Experiment gives Ge (Fd-3m) a shear modulus of 55.7 GPa (isotropic average), a Young's modulus of 131.6 GPa (isotropic aggregate from single-crystal elastic data), a C11 of 128.35 GPa (single crystal, 298 K), a C12 of 47.9 GPa (single crystal, 293 K, ultrasonic), a C44 of 67.1 GPa (diamond structure) and a Poisson's ratio of 0.278 (close to -s12/s11, cube-axis value). According to PW91, diamond-cubic germanium (Fd-3m, No. 227) has a G_H of 43.57 GPa, a VRH Young's modulus of 105.2 GPa, an elastic tensor component C11 of 103.8 GPa, an elastic tensor component C12 of 37.99 GPa, an elastic tensor component C44 of 52.58 GPa and a Poisson's ratio (Voigt–Reuss–Hill average) of 0.207.

In experiments on unstrained SiC (3C, F-43m), the band gap is 2.36 eV (approximate). According to GW (G₀W₀@PBE), 3C-SiC (F-43m) (-3% biaxial strain in the (111) plane) has a calculated bandgap energy of 2.0 eV.

According to r2SCAN, a 2D form of BiSbSe3 (under an in-plane biaxial strain of +2%) has an energy relative to the unstrained structure of 6.346 meV/atom and an average in-plane stress σ_2D (+ tensile, − compressive) of 1.724 N/m.

At the MACE-MPA-0 (machine-learned potential) level, KBiHf2O6 (C2/m) shows an E_form of -2.7 eV per atom.